We ran optPBE-vdW on Pt on the Rh site (PtRh) in Ir-Rh-Zn-Al compound IrRhZnAl in F-43m, no. 216 (1 in 8) (remark: doubtful) and found that its ΔE_sub is -0.19 eV.

We ran HSE06 on Al on the Si site (AlSi) (next to 2 Ge and 2 Si) in ordered Ge0.375Si0.625 in P-4m2, no. 115 (1 in 20) (remark: doubtful: it includes the strain energy of another functional's geometry) and found that its ΔE_sub is 0.86 eV.

When Zn on the Si site (ZnSi) in SiO2 in P6322, no. 182 (1 in 12) is calculated with SCAN+rVV10 (remark: doubtful: it includes the strain energy of another functional's geometry), the ΔE_sub is 9.89 eV.

When In substituting for Zn (site 2 of 3) in Cd3Zn3Se2Te4 in P3m1 (1 in 9) is calculated with PET-OMat-S+D3(BJ) (machine-learned potential), the ΔE_sub is 0.69 eV.